Simulation summary

Q: What does harmonic transition-state theory on optB88-vdW//rev-vdW-DF2 give for the reaction Rh(hfac)(CO)2* + H* → Rh(CO)2* + Hhfac* on Rh(211) (Hhfac: hexafluoroacetylacetone (enol), hfac: hexafluoroacetylacetonate) (remark: the same calculation in rev-vdW-DF2 missed its lab check on barriers; only an estimate, as no saddle converged)?
A: The log10 of the forward rate constant in s⁻¹ at 200 °C, per site at unit coverages is 3.2, the log10 of the forward rate constant in s⁻¹ at 300 °C, per site at unit coverages is 4.9, the log10 of the forward rate constant in s⁻¹ at 400 °C, per site at unit coverages is 6.2 and the base-10 logarithm of the per-site reverse rate constant in s⁻¹ at 300 °C and unit coverages is 5.3.